HSE gives tin on the niobium site in B-Nb2O5 (space group C2/c, No. 15) a Sn dopant offset from the lattice site at q = +1 of 0.17 Å.